crystal & case & functional & remark & maximum possible log10 k∞ at 200 °C, k∞ in s⁻¹ & maximum possible log10 k∞ at 300 °C, k∞ in s⁻¹ & maximum possible log10 k∞ at 400 °C, k∞ in s⁻¹ \\
\hline
gas-phase reaction SiMe3(OMe) → SiMe3 + OMe & - & a collision-limit estimate on r2SCAN-D4//PBE0-D3(BJ) & not checked against measurements & -31.6 & -22.8 & -16.7 \\
gas-phase reaction SiMe3(dmae) → SiMe3 + dmae & dmae: 2-dimethylaminoethoxo & a collision-limit estimate on ωB97M(2)//PBE0-D3(BJ) & not checked against measurements & -34.3 & -24.7 & -18.0 \\